With HSE, we obtain for tetragonal Cl<sub>2</sub>Cu<sub>3</sub>O<sub>4</sub>Sr<sub>2</sub> (I4/mmm) a net magnetization of 0.3 μB/atom. With LAK, we obtain for tetragonal Mg<sub>7</sub>V (I4/mmm) ((110)-plane biaxial strain: +2.4%) a net magnetization of 0.0 μB/atom. With r²SCAN, we obtain for corundum-type divanadium trioxide (R-3c) (FM spin arrangement) a net magnetization of 0.8 μB/atom. With r²SCAN, we obtain for orthorhombic CuGdO<sub>4</sub>Sc (Cmcm) a net magnetization of 1.0 μB/atom. Calculations on rhombohedral Co<sub>4</sub>Fe<sub>2</sub>InSb (R-3m) (+2.25% shear deformation between [11-20] and [1-100]) with GGA-PBE yield a net magnetization of 1.4 μB/atom. Calculations on Fe4Co5Ni (P4/mmm) with GGA-PBEsol yield a net magnetization of 2.0 μB/atom. Calculations on monoclinic Co<sub>2</sub>O<sub>5</sub>Sn (C2/c) with r²SCAN yield a net magnetization of 0.0 μB/atom. Calculations on rhombohedral GeHgIr<sub>4</sub>Mn<sub>2</sub> (R-3m) ((0001)-plane biaxial strain: +3%) with LDA yield a net magnetization of 1.0 μB/atom. Calculations on hexagonal CrN<sub>2</sub>Ti (P-6m2) (external pressure of 4 GPa) with LDA yield a net magnetization of 0.1 μB/atom. Calculations on orthorhombic Co<sub>3</sub>Fe (Cmmm) ((001)-plane biaxial strain: +1.2%) with revTPSS yield a net magnetization of 1.9 μB/atom. With PBE+U, we obtain for orthorhombic F<sub>4</sub>OSrV (Fdd2) a net magnetization of 0.1 μB/atom. With GGA-PBE, we obtain for CrMnS2 (P4/mmm) (remark: doubtful) a net magnetization of 0.1 μB/atom. Calculations on rhombohedral CoRh (R-3m) (external pressure of 1.5 GPa) with LDA yield a net magnetization of 0.7 μB/atom. Calculations on monoclinic Ag<sub>4</sub>Co<sub>2</sub>K<sub>2</sub>O<sub>5</sub> (P2<sub>1</sub>/c) with r²SCAN yield a net magnetization of 0.0 μB/atom. Calculations on triclinic Fe<sub>2</sub>OsP<sub>10</sub>Si<sub>2</sub> (P-1) with GGA-PBE yield a net magnetization of 0.0 μB/atom. With r²SCAN+rVV10, we obtain for 1T-vanadium(IV) telluride (under uniaxial strain of +1% in the [0001] direction) a net magnetization of 0.4 μB/atom. Calculations on tetragonal F<sub>6</sub>LiMnV (P4<sub>2</sub>nm) with GGA-PBEsol yield a net magnetization of 0.8 μB/atom. With GGA-PBEsol, we obtain for cubic AlCoNi (F-43m) a net magnetization of 0.5 μB/atom. With PBE+U, we obtain for rhombohedral AuO<sub>6</sub>Sr<sub>3</sub>V (R-3c) a net magnetization of 0.0 μB/atom. Calculations on tetragonal Cr<sub>2</sub>F<sub>12</sub>Mn (I-42d) with r²SCAN yield a net magnetization of 0.5 μB/atom. With r²SCAN, we obtain for tetragonal Cr<sub>2</sub>O<sub>6</sub>PbSi (P4mm) a net magnetization of 0.4 μB/atom. With r²SCAN, we obtain for SrCaRu2O6 (Imm2) (-0.75% uniaxial strain along [100]) a net magnetization of 0.4 μB/atom. With r²SCAN, we obtain for orthorhombic FeMn<sub>5</sub>Sn<sub>2</sub> (Amm2) ((010)-plane biaxial strain: -1.2%) a net magnetization of 2.1 μB/atom. Calculations on BaCaVO4 (I4mm) with LDA yield a net magnetization of 0.1 μB/atom. Calculations on orthorhombic Ba<sub>5</sub>MoO<sub>15</sub>V<sub>4</sub> (Cmmm) with r²SCAN yield a net magnetization of 0.2 μB/atom. Calculations on triclinic FeInMo<sub>2</sub>O<sub>8</sub> (P1) with r²SCAN yield a net magnetization of 0.3 μB/atom. With TPSS, we obtain for CoAgAl2 (P4/mmm) (at 6 GPa) a net magnetization of 0.1 μB/atom. With r²SCAN, we obtain for tetragonal Co<sub>2</sub>Fe<sub>5</sub>NiPt<sub>2</sub> (P4/mmm) (under uniaxial strain of +2% in the [110] direction) a net magnetization of 2.0 μB/atom. With r²SCAN, we obtain for MnIrAl2 (P4/mmm) a net magnetization of 0.6 μB/atom. With BLYP, we obtain for a 2D slab of vanadium(III) oxide bromide (VOBr) (under an in-plane biaxial strain of -0.75%) a net magnetization of 0.7 μB/atom. With GGA-PBEsol, we obtain for CoFe2 (Fmmm) (-2% biaxial strain in the (001) plane) a net magnetization of 2.3 μB/atom. Calculations on Co3PdPt2 (P3m1) (on the lattice of Co3PdNi2) with r²SCAN yield a net magnetization of 1.1 μB/atom.